Calculated properties

Q: What does r²SCAN give for the MnFe4Ga (11-21) surface (P-3m1)?
A: The surface energy γ is 2.22 J m-2.

Task: estimate the r²SCAN result for the ErZnAsO (101) surface (P4/nmm).
Answer: surface energy γ 0.98 J m-2

Task: estimate the r²SCAN result for the Li2SrSiTe4 (310) surface (I-42m).
Answer: surface energy γ 0.37 J m-2

Q: What does r²SCAN give for the orthorhombic YF3 (010) surface (Pnma)?
A: The surface energy γ is 0.65 J m-2.

Task: estimate the r2SCAN+U result for the Bi2FeGaO6 (011) surface (Pc).
Answer: surface energy γ 0.74 J m-2

Q: What does r²SCAN give for the Mg2Ge2As3P (100) surface (C2)?
A: The surface energy γ is 0.82 J m-2.

Task: estimate the r²SCAN result for the (213) surface of SrLa2Te4 (I-42d).
Answer: surface energy γ 0.53 J m-2

Q: What does r²SCAN give for the Li2PbO3 (10-1) surface (C2/c)?
A: The surface energy γ is 0.73 J m-2.

Task: estimate the r²SCAN result for the Sc3RhO6 (21-31) surface (R-3) (remark: may be polar).
Answer: surface energy γ 1.60 J m-2

Q: What does r²SCAN give for the Hf3CuSi3 (10-1) surface (C2/m)?
A: The surface energy γ is 2.16 J m-2.

Q: What does r²SCAN give for the Y4Ni3C5 (201) surface (C2/m) (NM calculation)?
A: The surface energy γ is 1.45 J m-2.

Q: What does r²SCAN give for the BaPtIn2 (112) surface (Cmcm)?
A: The surface energy γ is 0.66 J m-2.

Q: What does r²SCAN give for the TlAsO2 (100) surface (Cc)?
A: The surface energy γ is 0.11 J m-2.

Q: What does r²SCAN give for the HfNi4As2 (211) surface (P42/mnm) (NM calculation)?
A: The surface energy γ is 1.46 J m-2.

Task: estimate the r2SCAN+rVV10 result for the Sr3PN (110) surface (Pm-3m).
Answer: surface energy γ 0.65 J m-2

Q: What does r²SCAN give for the (201) surface of Ca(SCN)2 (C2/c)?
A: The surface energy γ is 0.21 J m-2.